substrate-free ZrO2 film 6 cation layers thick, cut parallel to the (001) plane of the antipolar Pbca crystal, indexed on a 10.1 × 5.3 × 5.1 Å cell, bare, doped with 2 Al for Zr and 1 O vacancy per 53 Å² cell, dopants in the middle layers by r²SCAN+rVV10 (remark: not checked against measurements; the doped film is only metastable) → mean Δ bond vector, doped vs undoped, cation layer 1 from the surface, symmetrized over both faces 0.22 Å, mean Δ bond vector, doped vs undoped, cation layer 2 from the surface, symmetrized over both faces 0.34 Å, mean Δ bond vector, doped vs undoped, cation layer 3 from the surface, symmetrized over both faces 0.50 Å
freestanding (101)-oriented tetragonal HfO2 (P42/nmc) thin film with a thickness of 6 cation layers, indexed on a 3.6 × 3.6 × 5.2 Å cell, bare, doped with 1 La for Hf and 1 interstitial H per 45 Å² cell, dopants in the outermost cation layer by r²SCAN+rVV10 (remark: not checked against measurements; the doped film is only metastable) → mean doping-induced bond-vector change in cation layer 1 from the dopant-side face 0.36 Å, mean doping-induced bond-vector change in cation layer 2 from the dopant-side face 0.12 Å, mean doping-induced bond-vector change in cation layer 3 from the dopant-side face 0.05 Å, mean doping-induced bond-vector change in cation layer 4 from the dopant-side face 0.02 Å, mean doping-induced bond-vector change in cation layer 5 from the dopant-side face 0.01 Å, mean doping-induced bond-vector change in cation layer 6 from the dopant-side face 0.01 Å